{"formula": "Mg2ScTaO6", "sg": "R3, #146", "xc": "HSEsol", "computed minimum direct energy gap [eV]": 6.086}